DFT results

At the DFT-r2SCAN level, FeAgZn₄ in P4/mmm, no. 123 shows an absorption cross section per unit volume of a small sphere in water from 400 to 700 nm of 12 μm²/μm³ and an absorption cross section per unit volume of a small sphere in water from 700 to 1350 nm of 4.4 μm²/μm³.
According to DFT-r2SCAN, ScCo₂Ga₃ in P6/mmm, no. 191 has an absorption cross section per unit volume of a small sphere in water from 400 to 700 nm of 14 μm²/μm³ and an absorption cross section per unit volume of a small sphere in water from 700 to 1350 nm of 5.7 μm²/μm³.
At the DFT-r2SCAN level, ZrTiTaNb in F-43m shows an absorption cross section per unit volume of a small sphere in water from 400 to 700 nm of 16 μm²/μm³ and an absorption cross section per unit volume of a small sphere in water from 700 to 1350 nm of 5.0 μm²/μm³.
At the DFT-r2SCAN level, Pt₈Si in I4/mmm, no. 139 shows an absorption cross section per unit volume of a small sphere in water from 400 to 700 nm of 13 μm²/μm³ and an absorption cross section per unit volume of a small sphere in water from 700 to 1350 nm of 3.3 μm²/μm³.
According to DFT-r2SCAN, MgNiIr₂ in Cm, no. 8 has an absorption cross section per unit volume of a small sphere in water from 400 to 700 nm of 13 μm²/μm³ and an absorption cross section per unit volume of a small sphere in water from 700 to 1350 nm of 3.7 μm²/μm³.
At the DFT-r2SCAN level, CaZn₂GaGe in Imm2, no. 44 shows an absorption cross section per unit volume of a small sphere in water from 400 to 700 nm of 9.2 μm²/μm³ and an absorption cross section per unit volume of a small sphere in water from 700 to 1350 nm of 6.6 μm²/μm³.
According to DFT-r2SCAN, ThNbC2 in Pnma has an absorption cross section per unit volume of a small sphere in water from 400 to 700 nm of 13 μm²/μm³ and an absorption cross section per unit volume of a small sphere in water from 700 to 1350 nm of 6.6 μm²/μm³.
At the DFT-r2SCAN level, Pd₄Au₂Bi₃ in C2/m, no. 12 shows an absorption cross section per unit volume of a small sphere in water from 400 to 700 nm of 15 μm²/μm³ and an absorption cross section per unit volume of a small sphere in water from 700 to 1350 nm of 4.0 μm²/μm³.
According to DFT-r2SCAN, NbRh₆Ir₂ in C2/m, no. 12 has an absorption cross section per unit volume of a small sphere in water from 400 to 700 nm of 7.8 μm²/μm³ and an absorption cross section per unit volume of a small sphere in water from 700 to 1350 nm of 1.9 μm²/μm³.
According to DFT-r2SCAN, La₂Pd₂Ga in Immm, no. 71 has an absorption cross section per unit volume of a small sphere in water from 400 to 700 nm of 20 μm²/μm³ and an absorption cross section per unit volume of a small sphere in water from 700 to 1350 nm of 5.2 μm²/μm³.
At the DFT-r2SCAN level, SrNiIrP₂ in I4̄m2, no. 119 shows an absorption cross section per unit volume of a small sphere in water from 400 to 700 nm of 24 μm²/μm³ and an absorption cross section per unit volume of a small sphere in water from 700 to 1350 nm of 9.2 μm²/μm³.
At the DFT-r2SCAN level, TiTa2Ir in Ama2 shows an absorption cross section per unit volume of a small sphere in water from 400 to 700 nm of 10 μm²/μm³ and an absorption cross section per unit volume of a small sphere in water from 700 to 1350 nm of 3.3 μm²/μm³.
At the DFT-r2SCAN level, Ag2Zn3 in Immm shows an absorption cross section per unit volume of a small sphere in water from 400 to 700 nm of 10 μm²/μm³ and an absorption cross section per unit volume of a small sphere in water from 700 to 1350 nm of 1.6 μm²/μm³.
At the DFT-r2SCAN level, C15 MgZn₂ shows an absorption cross section per unit volume of a small sphere in water from 400 to 700 nm of 5.8 μm²/μm³ and an absorption cross section per unit volume of a small sphere in water from 700 to 1350 nm of 2.2 μm²/μm³.
At the DFT-r2SCAN level, LaNiPN in P4/nmm, no. 129 shows an absorption cross section per unit volume of a small sphere in water from 400 to 700 nm of 11 μm²/μm³ and an absorption cross section per unit volume of a small sphere in water from 700 to 1350 nm of 11 μm²/μm³.
According to DFT-r2SCAN, CaLaZn₄ in Imm2, no. 44 has an absorption cross section per unit volume of a small sphere in water from 400 to 700 nm of 21 μm²/μm³ and an absorption cross section per unit volume of a small sphere in water from 700 to 1350 nm of 4.2 μm²/μm³.